YCu2Ge2 (I4/mmm): theory against experiment

Lattice constant c
- measured: 10.303 Å (CeAl2Ga2 type)
- calculated, GGA-PBEsol: 10.19 Å
- calculated, r²SCAN: 10.25 Å

Lattice constant a
- measured: 4.035 Å (CeAl2Ga2 type)
- calculated, GGA-PBEsol: 4.004 Å
- calculated, r²SCAN: 4.033 Å